HSE run on α-gallium nitride, Be–Mn defect pair (Be_i–Mn_Ga), most stable geometry for each charge state (remark: not checked against measurements) finished: defect level E(+2/+1) − E_v, hydrostatic strain with ΔV/V₀ = -1.5% = 0.757 eV, defect level E(+2/+1) − E_v, hydrostatic strain with ΔV/V₀ = +1.5% = 0.741 eV, ε(+2/+1) − E_VBM at -2% biaxial (001) strain = 0.535 eV, ε(+2/+1) − E_VBM at +2% biaxial (001) strain = 0.816 eV, defect level E(+2/+1) − E_v in the most stable orientation, uniaxially stressed along [100] to -1% strain = 0.660 eV, defect level E(+2/+1) − E_v in the most stable orientation, uniaxially stressed along [100] to +1% strain = 0.741 eV
HSE run on diamond cubic Si [Fd-3m], Bi on Si's site next to Se on Si's site, in its lowest form at each charge finished: defect level E(+1/0) − E_v, hydrostatic strain with ΔV/V₀ = -1.5% = 0.984 eV, defect level E(+1/0) − E_v, hydrostatic strain with ΔV/V₀ = +1.5% = 1.001 eV, (+1/0) transition level above the valence band maximum under -2% biaxial (001) in-plane strain, for the lowest-energy orientation = 0.832 eV, (+1/0) transition level above the valence band maximum under +2% biaxial (001) in-plane strain, for the lowest-energy orientation = 0.783 eV, defect level E(+1/0) − E_v in the most stable orientation, uniaxially stressed along [110] to -1% strain = 0.917 eV, defect level E(+1/0) − E_v in the most stable orientation, uniaxially stressed along [110] to +1% strain = 0.964 eV
HSE run on monoclinic hafnium oxide [P2_1/c], Sr–S defect pair (Sr_Hf–S_O), most stable geometry for each charge state (remark: its two charges lie on unlike sites or axes; not checked against measurements) finished: defect level E(0/-2) − E_v, hydrostatic strain with ΔV/V₀ = -1.5% = 2.652 eV, defect level E(0/-2) − E_v, hydrostatic strain with ΔV/V₀ = +1.5% = 2.612 eV, ε(0/-2) − E_VBM at -2% biaxial (001) strain = 2.852 eV, ε(0/-2) − E_VBM at +2% biaxial (001) strain = 2.477 eV, thermodynamic transition level ε(0/-2) relative to the valence band maximum, uniaxial stress along [100] giving -1% strain = 2.645 eV, thermodynamic transition level ε(0/-2) relative to the valence band maximum, uniaxial stress along [100] giving +1% strain = 2.610 eV
HSE run on 4H-silicon carbide, Ge–F defect pair (Ge_Si–F_C), most stable geometry for each charge state (remark: not checked against measurements) finished: defect level E(+1/0) − E_v, hydrostatic strain with ΔV/V₀ = -1.5% = 2.914 eV, defect level E(+1/0) − E_v, hydrostatic strain with ΔV/V₀ = +1.5% = 2.836 eV, ε(+1/0) − E_VBM at -2% biaxial (001) strain = 2.743 eV, ε(+1/0) − E_VBM at +2% biaxial (001) strain = 2.826 eV, defect level E(+1/0) − E_v in the most stable orientation, uniaxially stressed along [100] to -1% strain = 2.802 eV, defect level E(+1/0) − E_v in the most stable orientation, uniaxially stressed along [100] to +1% strain = 2.850 eV
HSE run on wurtzite AlN [P63mc], Ge on Al's site next to Zr on Al's site, in its lowest form at each charge (remark: the pair may not be bound; its two charges lie on unlike sites or axes; not checked against measurements) finished: defect level E(+2/0) − E_v, hydrostatic strain with ΔV/V₀ = -1.5% = 3.940 eV, defect level E(+2/0) − E_v, hydrostatic strain with ΔV/V₀ = +1.5% = 3.830 eV, ε(+2/0) − E_VBM at -2% biaxial (001) strain = 4.068 eV, ε(+2/0) − E_VBM at +2% biaxial (001) strain = 3.684 eV, defect level E(+2/0) − E_v in the most stable orientation, uniaxially stressed along [100] to -1% strain = 3.921 eV, defect level E(+2/0) − E_v in the most stable orientation, uniaxially stressed along [100] to +1% strain = 3.846 eV
HSE run on rutile GeO2 [P42/mnm], Fe on Ge's site, in its lowest form at each charge (remark: the supercell may bias an open shell's anisotropy; not checked against measurements) finished: defect level E(+1/0) − E_v, hydrostatic strain with ΔV/V₀ = -1.5% = 0.163 eV, defect level E(+1/0) − E_v, hydrostatic strain with ΔV/V₀ = +1.5% = 0.221 eV, ε(+1/0) − E_VBM at -2% biaxial (001) strain = 0.113 eV, ε(+1/0) − E_VBM at +2% biaxial (001) strain = 0.322 eV, thermodynamic transition level ε(+1/0) relative to the valence band maximum, uniaxial stress along [100] giving -1% strain = 0.184 eV, thermodynamic transition level ε(+1/0) relative to the valence band maximum, uniaxial stress along [100] giving +1% strain = 0.212 eV
HSE run on ordered Hf0.5Zr0.5O2 [Pc], vacancy–Sr defect pair (V_O–Sr_Hf), ordered phase of the alloy, minimum-energy defect configuration at each q (remark: the supercell may bias an open shell's anisotropy; not checked against measurements) finished: defect level E(-1/-2) − E_v, hydrostatic strain with ΔV/V₀ = -1.5% = 4.834 eV, defect level E(-1/-2) − E_v, hydrostatic strain with ΔV/V₀ = +1.5% = 4.774 eV, ε(-1/-2) − E_VBM at -2% biaxial (001) strain = 4.870 eV, ε(-1/-2) − E_VBM at +2% biaxial (001) strain = 4.748 eV, thermodynamic transition level ε(-1/-2) relative to the valence band maximum, uniaxial stress along [100] giving -1% strain = 4.784 eV, thermodynamic transition level ε(-1/-2) relative to the valence band maximum, uniaxial stress along [100] giving +1% strain = 4.820 eV
HSE run on zinc-blende gallium arsenide, H–Se defect pair (H_i–Se_As), most stable geometry for each charge state (remark: the pair may not be bound) finished: defect level E(+2/0) − E_v, hydrostatic strain with ΔV/V₀ = -1.5% = 0.304 eV, defect level E(+2/0) − E_v, hydrostatic strain with ΔV/V₀ = +1.5% = 0.378 eV, (+2/0) transition level above the valence band maximum under -2% biaxial (001) in-plane strain, for the lowest-energy orientation = 0.211 eV, (+2/0) transition level above the valence band maximum under +2% biaxial (001) in-plane strain, for the lowest-energy orientation = 0.266 eV, defect level E(+2/0) − E_v in the most stable orientation, uniaxially stressed along [110] to -1% strain = 0.273 eV, defect level E(+2/0) − E_v in the most stable orientation, uniaxially stressed along [110] to +1% strain = 0.327 eV